ScSbSTe$_{2}$ (Pm, monoclinic) was studied in PBEsol, where its average of the 6 shortest interatomic distances from the Sc site equals 2.835 Å. Within r2SCAN, ScTaO$_{4}$ (P2$_{1}$/c, monoclinic) is found to have an average of the 6 shortest interatomic distances from the Sc site of 2.121 Å. Bi$_{2}$ScFeO$_{6}$ (Cm, monoclinic) was studied in PBE, where its average of the 6 shortest interatomic distances from the Sc site equals 2.162 Å. thortveitite (Sc$_{2}$Si$_{2}$O$_{7}$) (C2/m, monoclinic) was studied in PBE, where its average of the 6 shortest interatomic distances from the Sc site equals 2.143 Å. Ge$_{2}$ScSbTe$_{5}$ (Cm, monoclinic) was studied in PBEsol, where its average of the 6 shortest interatomic distances from the Sc site equals 2.933 Å. ScB$_{3}$O$_{6}$ (C2, monoclinic) was studied in PBE, where its average of the 6 shortest interatomic distances from the Sc site equals 2.179 Å. Within PBEsol, LaScSi$_{2}$O$_{7}$ (C2, monoclinic) is found to have an average of the 6 shortest interatomic distances from the Sc site of 2.115 Å. Li4ScNbN4 (P2/m) was studied in PBEsol, where its average of the 6 shortest interatomic distances from the Sc site equals 2.218 Å. Within PBEsol, Cu$_{4}$In$_{3}$ScO$_{8}$ (C2/m, monoclinic) is found to have an average of the 6 shortest interatomic distances from the Sc site of 2.128 Å.